Simulation summary

formula	symmetry	method	result
EuRbP$_{4}$O$_{12}$	P2$_{1}$/c, monoclinic	DFT-r2SCAN	hole effective mass at 3 degrees from the crystallographic a direction 25 m_0; hole mass along the b-axis 34 m_0
Na3Y3PtO8	R-3m	DFT-r2SCAN	effective hole mass parallel to the ab plane 2.3 m_0; hole mass parallel to the c-axis 7.1 m_0
MnCdCl$_{4}$	R-3m, rhombohedral	r2SCAN+U+rVV10	effective hole mass parallel to the ab plane 2.0 m_0
C$_{11}$H$_{5}$F$_{4}$NO	P-1, triclinic	r2SCAN+rVV10	hole effective mass at 6 degrees from the crystallographic a direction 4.8 m_0; m$_{h}$* (11° from b*) 18 m_0; hole effective mass at 15 degrees from the crystallographic c direction 26 m_0
CuNaI$_{2}$Br$_{6}$	P-1, triclinic	r2SCAN+rVV10	hole effective mass m$_{h}$* at 5° to the [110] axis 0.87 m_0; m* of holes at 15° from the normal to (001) 1.8 m_0; hole effective mass m$_{h}$* at 16° to the [1−10] axis 7.1 m_0
MoPrO$_{4}$Cl	P2$_{1}$/c, monoclinic	DFT-r2SCAN	hole mass along the b-axis 0.93 m_0; hole mass parallel to the c-axis 1.9 m_0
K$_{2}$PtC$_{4}$N$_{4}$Cl$_{2}$	P2$_{1}$/c, monoclinic	DFT-r2SCAN	hole mass parallel to the c-axis 2.2 m_0; hole mass along the b-axis 3.1 m_0
TiCa$_{2}$GeO$_{6}$	P4/mmm, tetragonal	DFT-r2SCAN	effective hole mass parallel to the ab plane 2.0 m_0; hole mass parallel to the c-axis 1.4 m_0